Computed values

- OH-terminated amorphous SiO2 (4.1 OH nm⁻²), reaction O-H* + Hf(MeCp)2Me(OMe) → O-Hf(MeCp)2(OMe)* + CH4 (Hf(MeCp)2Me(OMe) = methoxo(methyl)bis(methylcyclopentadienyl)hafnium) at a full inhibitor layer of bis(dimethylamino)dimethylsilane (bound by SiMe2(NMe2)2 + H* → SiC4H12N* + C2H7N; 2.1 per nm²), less one molecule per cell,, in-plane cell area 1.45 nm², pressure of the gas 10 Pa: transition-state theory on r2SCAN+rVV10 (remark: not checked against measurements; one patch of a glass that a learned potential made; the reference layer relaxed to a lower form; the slab has a lower form; with estimated vibrations) log10 of the net rate per site in s⁻¹, ignoring competing reactions (150 °C) -5.8, log10 of the net rate per site in s⁻¹, ignoring competing reactions (250 °C) -5.4, log10 of the net rate per site in s⁻¹, ignoring competing reactions (350 °C) -5.1
- clean Mo(110) surface, reaction MoCl5 → MoCl4* + Cl* at a full inhibitor layer of bis(dimethylamino)dimethylsilane (bound by SiMe2(NMe2)2 → SiC6H17N2* + ½ H2; 2.0 per nm²), less one molecule per cell,, in-plane cell area 1.54 nm², pressure of the gas 10 Pa: transition-state theory on optB88-vdW//r2SCAN+rVV10 (remark: not checked against measurements; an upper limit; its electronic state is in doubt; other bonds change too; with estimated vibrations) log10 of the net rate per site in s⁻¹, ignoring competing reactions (250 °C) 4.1, log10 of the net rate per site in s⁻¹, ignoring competing reactions (400 °C) 4.1, log10 of the net rate per site in s⁻¹, ignoring competing reactions (550 °C) 4.0
- β-Si3N4(0001) with 6.0 OH/nm² and 6.0 NH/nm², reaction O-H* + butanal → O-(butanal·H)*, in-plane cell area 1.50 nm², pressure of the gas 10 Pa: transition-state theory on ωB97M-V//r2SCAN+rVV10 (remark: r2SCAN+rVV10 missed its lab check on sticking probabilities; an unconfirmed saddle; the product can fall back, so it assumes a further step that takes 1 s; the slab has a lower form; with estimated vibrations) log10 of the net rate per site in s⁻¹, ignoring competing reactions (150 °C) -5.3, log10 of the net rate per site in s⁻¹, ignoring competing reactions (250 °C) -7.0, log10 of the net rate per site in s⁻¹, ignoring competing reactions (350 °C) -8.2, log10 of the net rate per site in s⁻¹, ignoring competing reactions (450 °C) -9.1
- OH-terminated amorphous HfO2 (6.7 OH nm⁻²), reaction MoCl5 → MoCl4* + Cl* at a full inhibitor layer of ethanol (bound by EtOH + OH* → C2H5O* + H2O; 5.9 per nm²), in-plane cell area 1.19 nm², pressure of the gas 10 Pa: transition-state theory on r2SCAN+rVV10 (remark: not checked against measurements; a product has no bond to the surface, and might desorb; a surface atom is drawn up, over an unknown barrier; from a constrained structure, not a true saddle; one patch of a glass that a learned potential made; the product can fall back, so it assumes a further step that takes 1 s; with estimated vibrations) log10 of the net rate per site in s⁻¹, ignoring competing reactions (250 °C) -7.1, log10 of the net rate per site in s⁻¹, ignoring competing reactions (400 °C) -6.0, log10 of the net rate per site in s⁻¹, ignoring competing reactions (550 °C) -6.7
- bare TiN(100), reaction [C4H9S]* + WF6 → F* + [C4H9S]WF5 at a full inhibitor layer of butanethiol (bound by BuSH → C4H9S* + ½ H2; 5.6 per nm²), 1.78 nm² cell, gas at 10 Pa: transition-state theory on rev-vdW-DF2//r2SCAN+rVV10 (remark: not checked against measurements; from a constrained structure, not a true saddle; in the adsorbed product the ligand only bridges to the surface; its electronic state is in doubt; other bonds change too; the constraint may raise the top; the reference layer relaxed to a lower form; the top may be a constrained point on the way into the layer; with estimated vibrations) log10 of the net rate per site in s⁻¹, ignoring competing reactions (250 °C) -17.1, log10 of the net rate per site in s⁻¹, ignoring competing reactions (400 °C) -13.5, log10 of the net rate per site in s⁻¹, ignoring competing reactions (550 °C) -11.1
- clean Ru(0001) surface, reaction Ru(chd)(CO)3 → Ru(chd)(CO)2* + CO* (Ru(chd)(CO)3 = tricarbonyl(1,3-cyclohexadiene)ruthenium) at a full inhibitor layer of (dimethylamino)trimethylsilane (bound by SiMe3(NMe2) → SiC5H14N* + ½ H2; 1.9 per nm²), less one molecule per cell,, in-plane cell area 1.57 nm², pressure of the gas 10 Pa: transition-state theory on r2SCAN+rVV10 (remark: not checked against measurements; the inhibitors move aside, over an unknown barrier; with estimated vibrations) log10 of the net rate per site in s⁻¹, ignoring competing reactions (150 °C) 4.2, log10 of the net rate per site in s⁻¹, ignoring competing reactions (250 °C) 4.1, log10 of the net rate per site in s⁻¹, ignoring competing reactions (350 °C) 4.1
- bare W(110), reaction Hf(NMe2)4 → Hf(NMe2)3* + NMe2* (Hf(NMe2)4 = tetrakis(dimethylamido)hafnium) at a full inhibitor layer of (dimethylamino)trimethylsilane (bound by SiMe3(NMe2) → SiC5H14N* + ½ H2; 2.0 per nm²), 1.48 nm² cell, gas at 10 Pa: transition-state theory on rev-vdW-DF2//r2SCAN+rVV10 (remark: not checked against measurements; an unconfirmed saddle; other bonds change too; the inhibitors move aside, over an unknown barrier; the product can fall back, so it assumes a further step that takes 1 s; with estimated vibrations) log10 of the net rate per site in s⁻¹, ignoring competing reactions (150 °C) -32.0, log10 of the net rate per site in s⁻¹, ignoring competing reactions (250 °C) -29.7, log10 of the net rate per site in s⁻¹, ignoring competing reactions (350 °C) -28.0
- bare Cu(111), reaction Hf(NMe2)4 → Hf(NMe2)3* + NMe2* (Hf(NMe2)4 = tetrakis(dimethylamido)hafnium) at a full inhibitor layer of butanethiol (bound by BuSH → C4H9S* + ½ H2; 6.1 per nm²), 1.48 nm² cell, gas at 10 Pa: transition-state theory on r2SCAN+rVV10 (remark: not checked against measurements; a surface atom is drawn up, over an unknown barrier; from a constrained structure, not a true saddle; its electronic state is in doubt; the final products' energy is unknown; with estimated vibrations) log10 of the net rate per site in s⁻¹, ignoring competing reactions (150 °C) -51.1, log10 of the net rate per site in s⁻¹, ignoring competing reactions (250 °C) -42.4, log10 of the net rate per site in s⁻¹, ignoring competing reactions (350 °C) -36.4
- a-Al2O3 surface terminated by OH (7.2 nm⁻²), with Ru(PhEt)(Et-chd) anchored through Ru to the O of a surface O-H group whose H has moved to the Et-chd ligand, reaction Ru(PhEt)(Et-chd·H)* + H2 → RuH(PhEt)* + Et-chd·H2, in-plane cell area 1.11 nm², pressure of the gas 10 Pa: transition-state theory on r2SCAN+rVV10 (remark: not checked against measurements; a higher saddle may lie on the way; a lower path may exist; its electronic state is in doubt; one patch of a glass that a learned potential made; the slab has a lower form; with estimated vibrations) log10 of the net rate per site in s⁻¹, ignoring competing reactions (150 °C) -13.4, log10 of the net rate per site in s⁻¹, ignoring competing reactions (250 °C) -10.1, log10 of the net rate per site in s⁻¹, ignoring competing reactions (350 °C) -7.9, log10 of the net rate per site in s⁻¹, ignoring competing reactions (450 °C) -6.2
- a-WO3 with 4.1 OH/nm² (W native oxide model), reaction Ru(tmm)(CO)3 → Ru(tmm)(CO)2* + CO (Ru(tmm)(CO)3 = tricarbonyl(trimethylenemethane)ruthenium) at a full inhibitor layer of butylphosphonic acid (bound by BuPO3H2 + OH* → PC4H10O3* + H2O; 1.4 per nm²), less one molecule per cell,, in-plane cell area 1.46 nm², pressure of the gas 10 Pa: transition-state theory on rev-vdW-DF2//r2SCAN+rVV10 (remark: not checked against measurements; an unconfirmed saddle; one patch of a glass that a learned potential made; with estimated vibrations) log10 of the net rate per site in s⁻¹, ignoring competing reactions (150 °C) -12.9, log10 of the net rate per site in s⁻¹, ignoring competing reactions (250 °C) -10.6, log10 of the net rate per site in s⁻¹, ignoring competing reactions (350 °C) -9.0
- model native oxide of Cu: Cu2O(100), bridging OH coverage 5.6 per nm², reaction SiMe2(NMe2)2 → SiMe2(NMe2)* + NMe2* (with further changes of bonds; SiMe2(NMe2)2 = bis(dimethylamino)dimethylsilane), in-plane cell area 1.43 nm², pressure of the gas 10 Pa: transition-state theory on HSE06-D3(BJ)//r2SCAN+rVV10 (remark: r2SCAN+rVV10 missed its lab check on sticking probabilities; other bonds change too; the saddle covers only part of the step; with estimated vibrations) log10 of the net rate per site in s⁻¹, ignoring competing reactions (150 °C) -10.9, log10 of the net rate per site in s⁻¹, ignoring competing reactions (250 °C) -9.4, log10 of the net rate per site in s⁻¹, ignoring competing reactions (350 °C) -8.4, log10 of the net rate per site in s⁻¹, ignoring competing reactions (450 °C) -7.6